DFT results

| crystal | space group | case | theory | remark | ΔEf [eV] |
|---|---|---|---|---|---|
| Ti4CSb2P | P-3m1 | neutral O interstitial, 32-atom cell, from the pure elements | SCAN+rVV10 | doubtful: it includes the strain energy of another functional's geometry | -1.43 |
| ReSSe | I-4m2, no. 119 | V_Re[0], 24-atom cell, chemical potentials of the pure elements | HSE06 | doubtful: it includes the strain energy of another functional's geometry | 3.95 |
| HgZn5S3Se3 | Pm | neutral Se vacancy (site 2 of 3), 24-atom cell, from the pure elements | LDA | doubtful: it includes the strain energy of another functional's geometry | 4.13 |
| Fe14CoPt | Pm-3m, no. 221 | Co_Fe[0] (site 1 of 3), 32-atom cell, chemical potentials of the pure elements | r²SCAN+rVV10 | doubtful: it includes the strain energy of another functional's geometry | -0.46 |
| LuCoH3 | Cmcm, no. 63 | V_Co[0], 30-atom cell, chemical potentials of the pure elements | PBEsol | - | 1.59 |
| ScTe3 | - | V_Sc[0] in a sheet, 32-atom cell, Sc-rich growth conditions | r²SCAN+SOC | doubtful: it includes the strain energy of another functional's geometry | 4.45 |
| Nb5Ga2Sb | I4/mcm, no. 140 | V_Sb[0], 32-atom cell, chemical potentials of the pure elements | SOGGA | doubtful: it includes the strain energy of another functional's geometry | 5.63 |
| GeNb2SiSb2 | P-4m2, no. 115 | Ge_i[0], 24-atom cell, chemical potentials of the pure elements | AM05 | doubtful: it includes the strain energy of another functional's geometry | 4.60 |
| Mg14NbBi | P-6m2, no. 187 | V_Mg[0] (next to 10 Mg and 2 Nb), 48-atom cell, chemical potentials of the pure elements | LDA | doubtful: it includes the strain energy of another functional's geometry | 1.38 |
| ScMnFe4 | F-43m, no. 216 | V_Mn[0], 24-atom cell, chemical potentials of the pure elements | MACE-MPA-0 (machine-learned potential) | - | 2.14 |
| Fe2Pd6Au | Fmmm, no. 69 | H_i[0], 27-atom cell, chemical potentials of the pure elements | PET-OMat-S (machine-learned potential) | - | 0.08 |
| ScAgTe2 | R3m, no. 160 | V_Te[0] (4-fold site), 28-atom cell, chemical potentials of the pure elements | LDA | doubtful: it includes the strain energy of another functional's geometry | 2.60 |